O-vacancy defect in an a-In-Ga-O film composition of In:Ga = 1:1 (atomic), structure 6, 180 atoms per cell, EF = EC, μ = ½E(O2) by HISS (remark: a learned potential made the glass; not checked against measurements) -> E_form,min + E_mig (long-range), charge +2 4.25 eV
the reaction C2H2* + O* → CHC* + OH* on Pt(111) by optB88-vdW//rev-vdW-DF2 (remark: not checked against measurements) -> energy of reaction with all species adsorbed separately 0.74 eV